SnBiTe₃ in R3̄ / LDA (remark: without LO-TO splitting) / maximum zone-center phonon frequency (no LO-TO splitting): 211 cm⁻¹
Fr₃CsPt₂H₄ in Amm2 / r²SCAN / lowest zone-center optical phonon frequency (negative if imaginary): 22.08 cm⁻¹
Sr₅CaO₆ in C2/m / r²SCAN+D3(BJ)-ATM / mh* (harmonic average over directions): 0.896 m₀
ordered Mg₀.₇₅Zn₀.₂₅Se in R3̄m, pressure: 5 GPa / r²SCAN / atomic volume: 18.8 Å³/atom
Ti₂Sn in Cmmm / AM05 / density of states N(E) averaged over approximately EF ± 0.2 eV: 1.120 states/eV per atom
Na₂MoO₂Se₂ in C2/c, using the Na₂MoO₂S₂ cell parameters / r²SCAN / lowest zone-center optical phonon frequency (negative if imaginary): 26.22 cm⁻¹
ordered Ta₀.₇₅Nb₀.₂₅Ru in Imm2 / r²SCAN / crystallographic density Dx: 13.71 g/cm3 / average nearest-neighbor distance: 2.703 Å / unit-cell parameter a: 6.062 Å / cell length b: 6.780 Å / cell parameter along the c axis: 6.127 Å / mean bond length at the Ta site for 14-fold coordination: 2.925 Å
Zr₂VB₄ in Immm, biaxial ε∥ = -1.2%, (001) plane / HSE / calculated Eg: 0.00 eV